* LaY₂Fe₉ in R3̄m, neutral vacancy on the yttrium sublattice (V_Y), 36-atom simulation cell, with respect to the elemental phases: DFT-PBEsol formation energy E_f 3.24 eV
* Ni₅Ga₄Al in P4/mmm, (110) face, 6.1 Å thick: SevenNet-0 (machine-learned potential) surface energy σ 1.04 J/m2
* CaTi₂Ir₂ in I4/mmm, (100) face, 6.3 Å thick: r2SCAN+SOC N(E) within ~0.2 eV of EF 0.877 states/eV per atom
* CsAgSiAs₂ in C2/m, neutral vacancy on the silver sublattice (V_Ag), supercell of 30 atoms: DFT-PBEsol (remark: doubtful) net μ_spin per cell 0.498 Bohr magnetons, largest atomic spin magnetic moment 0.070 Bohr magnetons